Cl3I3Ti2 (space group No. 38) by rVV10 -> unit cell dimension a 6.021 Å, cell length b 11.66 Å, c-axis lattice parameter 6.925 Å
As3Ga2In (space group No. 115), Ga-site Si (site 2 of 3), 1 of 8 replaced by r2SCAN meta-GGA -> unit cell dimension a 4.128 Å, c-axis lattice parameter 17.34 Å, average distance from the dopant site to its 4 nearest neighbors 2.411 Å, volumetric strain based on volume per atom 0.202 %